{"formula": "beta-NaFeO2-type zinc germanium nitride", "case": "+1% biaxial strain parallel to (001), zero out-of-plane strain", "xc": "PBE", "strain-induced change in total energy [meV per atom]": 2.523, "average in-plane stress (σxx + σyy)/2 (tensile > 0) [GPa]": 3.926}
{"formula": "NbWS3Se", "sg": "P3m1", "case": "-1.2% biaxial strain in the (0001) plane", "xc": "GFN1-xTB (tight binding)", "strain-induced change in total energy [meV per atom]": 2.673, "average in-plane stress (σxx + σyy)/2 (tensile > 0) [GPa]": -2.284}
{"formula": "Al3GaN4", "sg": "Pm-3m", "case": "+2.25% biaxial strain in the (001) plane", "xc": "PBE", "strain-induced change in total energy [meV per atom]": 10.54, "average in-plane stress (σxx + σyy)/2 (tensile > 0) [GPa]": 8.184}
{"formula": "orthorhombic Ti2CoNiSi2", "sg": "Amm2, orthorhombic", "case": "-3% equibiaxial strain in (010)", "xc": "MACE-MPA-0 (machine-learned potential)", "strain-induced change in total energy [meV per atom]": 21.97, "average in-plane stress (σxx + σyy)/2 (tensile > 0) [GPa]": -9.422}
{"formula": "tetragonal CsKH2F4", "sg": "I422, tetragonal", "case": "+0.8% equibiaxial strain in (001)", "xc": "PET-OMat-S+D3(BJ) (machine-learned potential)", "strain-induced change in total energy [meV per atom]": 0.322, "average in-plane stress (σxx + σyy)/2 (tensile > 0) [GPa]": 0.386}
{"formula": "orthorhombic Sr3ZrTi2O9", "sg": "Cmmm, orthorhombic", "case": "-2.25% equibiaxial strain in (001)", "xc": "rigid-ion Morse (force field)", "strain-induced change in total energy [meV per atom]": 15.10, "average in-plane stress (σxx + σyy)/2 (tensile > 0) [GPa]": -8.777}
{"formula": "Pb3Ti2SnO9", "sg": "Cm", "case": "-2% uniaxial strain along [001]", "xc": "BLYP", "strain-induced change in total energy [meV per atom]": 1.533, "uniaxial stress (tension positive) [GPa]": -1.625}
{"formula": "orthorhombic In8SeSTe6", "sg": "Cmm2, orthorhombic", "case": "+2% [001] uniaxial strain", "xc": "PET-MAD-S 1.6 (machine-learned potential)", "strain-induced change in total energy [meV per atom]": 1.083, "uniaxial stress (tension positive) [GPa]": 0.522}
{"formula": "trigonal Cu2InGaO4", "sg": "P-3m1, trigonal", "case": "+1% [0001] uniaxial strain", "xc": "MACE-MPA-0+D3(BJ) (machine-learned potential)", "strain-induced change in total energy [meV per atom]": 1.130, "uniaxial stress (tension positive) [GPa]": 2.867}
{"formula": "Y2TaNbO8", "sg": "C222", "case": "-1.2% uniaxial strain along [001]", "xc": "PET-MAD-S 1.6+D3(BJ) (machine-learned potential)", "strain-induced change in total energy [meV per atom]": 0.725, "uniaxial stress (tension positive) [GPa]": -1.246}
{"formula": "tetragonal lanthanum aluminum germanide", "sg": "I41md, tetragonal", "case": "+1.5% [110] uniaxial strain", "xc": "PET-OMat-S (machine-learned potential)", "strain-induced change in total energy [meV per atom]": 1.993, "uniaxial stress (tension positive) [GPa]": 1.733}
{"formula": "orthorhombic SnGe3O8", "sg": "Pmmm, orthorhombic", "case": "+3% equibiaxial strain in (001)", "xc": "PBE", "strain-induced change in total energy [meV per atom]": 30.49, "average in-plane stress (σxx + σyy)/2 (tensile > 0) [GPa]": 14.64}
{"formula": "trigonal InGaAlP3", "sg": "P3m1, trigonal", "case": "-1% equibiaxial strain in (10-10)", "xc": "PBEsol", "strain-induced change in total energy [meV per atom]": 2.223, "average in-plane stress (σxx + σyy)/2 (tensile > 0) [GPa]": -1.576}
{"formula": "RbLaS2", "sg": "R-3m", "case": "+1.2% biaxial strain in the (10-10) plane", "xc": "r2SCAN", "strain-induced change in total energy [meV per atom]": 2.063, "average in-plane stress (σxx + σyy)/2 (tensile > 0) [GPa]": 0.879}
{"formula": "hexagonal diamond Si", "sg": "P63/mmc", "case": "+1% biaxial strain in the (10-10) plane", "xc": "LDA", "strain-induced change in total energy [meV per atom]": 2.685, "average in-plane stress (σxx + σyy)/2 (tensile > 0) [GPa]": 2.174}
{"formula": "tetragonal barium indium niobate", "sg": "P4/mmm, tetragonal", "case": "-1% equibiaxial strain in (001)", "xc": "PBE", "strain-induced change in total energy [meV per atom]": 3.045, "average in-plane stress (σxx + σyy)/2 (tensile > 0) [GPa]": -3.074}